TASK run on interstitial H near the interface of amorphous Y2O3 on amorphous SiO2, 3.8 Å into the amorphous Y2O3 from interface 1, bonded to 1 O at charge +2, bonded to 3 Y at charge -1 (remark: one site in one model; a metastable level in HSE06; the glass itself may hold the carrier; includes a wider rearrangement of the stack; the H stays a proton, with its electrons on the stack's own atoms; not converged with the cell's size; its depth differs with its charge; the same calculation in HSE06 missed its lab check) finished: transition level above valence band of amorphous Y2O3 (0/-1) = 0.81 eV